First-principles data

crystal; symmetry; theory; result
Br2Cl4CsHfRb; No. 119; SevenNet-l3i5 (machine-learned potential); maximum zone-centre phonon frequency ω_max of the modelled cell 297.2 cm⁻¹
O2Sn; No. 154; PBEsol; maximum zone-centre phonon frequency ω_max of the modelled cell 760.3 cm⁻¹
AuPd; No. 166; SevenNet-l3i5 (machine-learned potential); maximum zone-centre phonon frequency ω_max of the modelled cell 160.4 cm⁻¹
CdHgS4Se2Zn4; No. 8; r2SCAN; "maximum zone-centre phonon frequency ω_max of the modelled cell 311.6 cm⁻¹; mixing enthalpy with respect to Imm2 HgZn2S2Se and Imm2 CdZn2S2Se -0.263 meV atom⁻¹"
Mo4SnPb3O16; R3; HSE06; "maximum zone-centre phonon frequency ω_max of the modelled cell 966.5 cm⁻¹; mixing enthalpy with respect to P213 MoSnO4 and P213 MoPbO4 -1.026 meV atom⁻¹"
YO2; Amm2; PBEsol; maximum zone-centre phonon frequency ω_max of the modelled cell 842.0 cm⁻¹
Zn2Sn2SbP3; C2; LDA; "maximum zone-centre phonon frequency ω_max of the modelled cell 343.2 cm⁻¹; mixing enthalpy with respect to I-42d ZnSnP2 and I-42d ZnSnSb2 29.10 meV atom⁻¹"
CdZn2SeTe2; Imm2; Stillinger-Weber (force field); maximum zone-centre phonon frequency ω_max of the modelled cell 300.8 cm⁻¹